DFT results

Mn-doped InGaZnO4 (R3m, 11.1% of Zn sites substituted, 1.4×10²¹ cm⁻³), layered Ga/Zn ordering, periodically repeated neutral impurities, r2SCAN lattice of the pure host crystal, spin-orbit coupling not included by DFT (r2SCAN) (remark: not checked against measurements; the valence band edge is ill-defined) -> calculated mean energy of the third-lowest majority-spin Mn d level in the gap (above the valence band edge) 1.65 eV, calculated bottom of the third-lowest majority-spin Mn d level in the gap (above the valence band edge) 1.60 eV, calculated top of the third-lowest majority-spin Mn d level in the gap (above the valence band edge) 1.67 eV, filling of the third-lowest majority-spin Mn d level in the gap 98 %, share on Mn of the third-lowest majority-spin Mn d level in the gap 70 %